DFT results

We ran PET-OMat-S (machine-learned potential) on Mg2PdGa3 in P63/mmc (remark: without LO-TO splitting) and found that its highest phonon wavenumber at q = 0 (without LO–TO splitting) is 271 cm-1. We ran DFT-r2SCAN on trigonal Ba₃MnSb₂O₆ in #164 (remark: without LO-TO splitting) and found that its highest phonon wavenumber at q = 0 (without LO–TO splitting) is 568 cm-1. When tetragonal Ca₂Sc₂Sb₂P in #139 is calculated with DFT-PBEsol (remark: without LO-TO splitting), the highest phonon wavenumber at q = 0 (without LO–TO splitting) is 496 cm-1. When cubic TiPtCuAl in #216 is calculated with DFT-PBEsol (remark: without LO-TO splitting), the highest phonon wavenumber at q = 0 (without LO–TO splitting) is 287 cm-1. When orthorhombic Au₄ZnGe in #70 is calculated with PET-OMat-S (machine-learned potential) (remark: doubtful: it relaxed to a cell whose proportions differ from the given one's by over 8%; without LO-TO splitting), the highest phonon wavenumber at q = 0 (without LO–TO splitting) is 201 cm-1. We ran PET-OMat-S (machine-learned potential) on orthorhombic V₂FePt₃ in #65 (remark: not the ground state; without LO-TO splitting) and found that its highest phonon wavenumber at q = 0 (without LO–TO splitting) is 226 cm-1. When CaLaYAg in P4mm is calculated with SevenNet-l3i5 (machine-learned potential) (remark: without LO-TO splitting), the highest phonon wavenumber at q = 0 (without LO–TO splitting) is 145 cm-1. When Ga4TeSeS2 in Pm is calculated with rVV10 (remark: without LO-TO splitting), the highest phonon wavenumber at q = 0 (without LO–TO splitting) is 313 cm-1. When tetragonal AgIn₅ in #123 is calculated with DFT-PBEsol (remark: without LO-TO splitting), the highest phonon wavenumber at q = 0 (without LO–TO splitting) is 117 cm-1. We ran PET-OMat-S (machine-learned potential) on TiTa6W5 in Immm (remark: without LO-TO splitting) and found that its highest phonon wavenumber at q = 0 (without LO–TO splitting) is 232 cm-1. When monoclinic TiSnS₃Se in #6 is calculated with PET-OMat-S+D3(BJ) (machine-learned potential) (remark: without LO-TO splitting), the highest phonon wavenumber at q = 0 (without LO–TO splitting) is 362 cm-1. When Mg2AgGaSe4 in I-42m is calculated with DFT-PBEsol (remark: without LO-TO splitting), the highest phonon wavenumber at q = 0 (without LO–TO splitting) is 281 cm-1. When tetragonal SrPdRuGe₂ in #119 is calculated with DFT-PBEsol (remark: without LO-TO splitting), the highest phonon wavenumber at q = 0 (without LO–TO splitting) is 253 cm-1. When Al2PN in Cm is calculated with DFT-PBEsol (remark: without LO-TO splitting), the highest phonon wavenumber at q = 0 (without LO–TO splitting) is 676 cm-1. When Ir5Rh4Co in P4/mmm is calculated with PET-OMat-S (machine-learned potential) (remark: without LO-TO splitting), the highest phonon wavenumber at q = 0 (without LO–TO splitting) is 244 cm-1. We ran PET-OMat-S (machine-learned potential) on trigonal InAl₃N₂As₂ in #156 (remark: without LO-TO splitting) and found that its highest phonon wavenumber at q = 0 (without LO–TO splitting) is 657 cm-1. We ran DFT-r2SCAN on Ti6TaCo5 in Immm (remark: doubtful; without LO-TO splitting) and found that its highest phonon wavenumber at q = 0 (without LO–TO splitting) is 302 cm-1. When Ca2Zn3Ge in Pmc21 is calculated with DFT-PBEsol (remark: without LO-TO splitting), the highest phonon wavenumber at q = 0 (without LO–TO splitting) is 222 cm-1. We ran MACE-MPA-0 (machine-learned potential) on monoclinic CrPtNi₃ in #12 (remark: without LO-TO splitting) and found that its highest phonon wavenumber at q = 0 (without LO–TO splitting) is 227 cm-1. We ran PET-OMat-S (machine-learned potential) on monoclinic Sr₂AuN in #11 (remark: without LO-TO splitting) and found that its highest phonon wavenumber at q = 0 (without LO–TO splitting) is 378 cm-1. We ran EAM (force field) on triclinic Mg₂Pt₃Pd₈ in #2 (remark: without LO-TO splitting) and found that its highest phonon wavenumber at q = 0 (without LO–TO splitting) is 369 cm-1. When tetragonal CoPtNi₂Al₄ in #99 is calculated with DFT-PBEsol (remark: without LO-TO splitting), the highest phonon wavenumber at q = 0 (without LO–TO splitting) is 386 cm-1. We ran DFT-PBEsol on orthorhombic MgCd₂SSe₂ in #71 (remark: without LO-TO splitting) and found that its highest phonon wavenumber at q = 0 (without LO–TO splitting) is 225 cm-1. We ran EAM (force field) on PtNiCu3 in Imm2 (remark: without LO-TO splitting) and found that its highest phonon wavenumber at q = 0 (without LO–TO splitting) is 280 cm-1.